Q: What does r2SCAN give for a self-supporting film (orientation (111), thickness 3.03 nm) of AlOs [Pm-3m] (35 atomic layers thick, Al-terminated top and bottom, current in the [10-1] direction at 300 K, site-projected within atomic spheres)?
A: The relative surface-state contribution to the ballistic conductance (states with over 75% weight within 5 Å of the surface) is 1 %.